DFT results

[HSE06] SnTi2Mg (space group P4/mmm), neutral Ti_Sn, 32 atoms per supercell: density of states within about 0.4 eV of the Fermi level = 0.721 states/eV per atom
[HISS] Au4Ca3 (space group R-3), Ag_Au (site 1 of 3), 1 of 16 replaced: density of states within about 0.4 eV of the Fermi level = 0.339 states/eV per atom
[r2SCAN+rVV10] Ni3C (space group R-3c), Cl_C, 1 of 8 replaced (remark: doubtful: the average over energy may be far from the value at the Fermi level itself, and can even change the other way): density of states within about 0.4 eV of the Fermi level = 0.586 states/eV per atom
[HSE06] Ta4Sr3O12 (space group Im-3), Ca_Sr, 1 of 6 replaced: density of states within about 0.4 eV of the Fermi level = 0.142 states/eV per atom
[LDA] W4V2CN5 (space group P3m1), S_N (site 5 of 5), x_S = 20%: density of states within about 0.4 eV of the Fermi level = 0.376 states/eV per atom
[PBEsol] Ni3Co3Fe (space group P63/m), neutral Ni_Co, 28 atoms per supercell: density of states within about 0.4 eV of the Fermi level = 0.823 states/eV per atom, spin polarisation near the Fermi level = -51.20 %, net spin moment of the cell = 36.72 μB, largest spin moment on one atom = 2.660 μB
[HISS] Al8RhY2 (space group P4/mmm), neutral He_i, 33 atoms per supercell: density of states within about 0.4 eV of the Fermi level = 0.230 states/eV per atom
[PBEsol] Ti3Hf2Si4 (space group P21/c): density of states within about 0.4 eV of the Fermi level = 0.588 states/eV per atom
[PBEsol] SrMgAl4 (space group P-3m1), Ag substituting for Mg, 1 in 9 (remark: doubtful): density of states within about 0.4 eV of the Fermi level = 0.492 states/eV per atom
[PBEsol] Fe9Ta2Sc (space group C2/m): density of states within about 0.4 eV of the Fermi level = 1.166 states/eV per atom, spin polarisation near the Fermi level = -9.60 %, largest spin moment on one atom = 1.755 μB
[PBEsol] AlW4Nb5 (space group P4/mmm), neutral V_Nb (next to 4 Al, 6 Nb and 4 W), 40 atoms per supercell: density of states within about 0.4 eV of the Fermi level = 0.685 states/eV per atom
[HSE06] Li2UN2 (space group P-3m1), neutral Li vacancy, 30-atom cell: density of states within about 0.4 eV of the Fermi level = 0.093 states/eV per atom, spin polarisation near the Fermi level = 99.91 %, net spin moment of the cell = 11 μB, largest spin moment on one atom = 1.528 μB
[r²SCAN] Rb2NaVF6 (space group Fm-3m), neutral Rb vacancy, 30-atom cell: density of states within about 0.4 eV of the Fermi level = 0.268 states/eV per atom, spin polarisation near the Fermi level = 100 %, net spin moment of the cell = 5 μB, largest spin moment on one atom = 1.663 μB
[TPSS] NbTa2B6 (space group P-31m), neutral V_B, 27 atoms per supercell: density of states within about 0.4 eV of the Fermi level = 0.270 states/eV per atom
[PBEsol] MnFe2Al (space group F-43m), neutral Al vacancy, 32-atom cell (remark: doubtful): density of states within about 0.4 eV of the Fermi level = 1.126 states/eV per atom, spin polarisation near the Fermi level = -5.05 %, net spin moment of the cell = 14.11 μB, largest spin moment on one atom = 2.461 μB
[PBEsol] Cu2VZrGe4 (space group P4mm), Ga_Ge (next to 4 Cu and 4 V), 1 of 16 replaced: density of states within about 0.4 eV of the Fermi level = 0.357 states/eV per atom
[r2SCAN+D4] ordered Sr0.5Ca0.5CuO2 (space group I4/mmm): density of states within about 0.4 eV of the Fermi level = 0.183 states/eV per atom
[PBEsol] Ga12PtTb4 (space group Im-3m), Al_Ga (12-fold site), 1 of 24 replaced: density of states within about 0.4 eV of the Fermi level = 1.571 states/eV per atom, spin polarisation near the Fermi level = -84.60 %, net spin moment of the cell = 47.08 μB, largest spin moment on one atom = 5.894 μB
[LDA] Al2Pd5 (space group C2/c): density of states within about 0.4 eV of the Fermi level = 0.366 states/eV per atom
[rVV10] NiInSb (space group F-43m), neutral V_Sb, 24 atoms per supercell: density of states within about 0.4 eV of the Fermi level = 0.426 states/eV per atom
[HSE06] LaNb2Ni9 (space group C2/m), neutral Nb vacancy, 36-atom cell: density of states within about 0.4 eV of the Fermi level = 0.668 states/eV per atom
[r²SCAN] Co3Ru3Ge2Si4 (space group Amm2), neutral V_Ru (next to 2 Co, 4 Ge, 4 Ru and 4 Si), 36 atoms per supercell: density of states within about 0.4 eV of the Fermi level = 0.314 states/eV per atom, spin polarisation near the Fermi level = 31.41 %, net spin moment of the cell = 7.962 μB, largest spin moment on one atom = 1.112 μB
[rMS-RPBEl] Ru2HfSi2 (space group I4/mmm), Ge_Si, 1 of 10 replaced: density of states within about 0.4 eV of the Fermi level = 0.377 states/eV per atom
[r²SCAN] Al6MoTi (space group P4/mmm): density of states within about 0.4 eV of the Fermi level = 0.289 states/eV per atom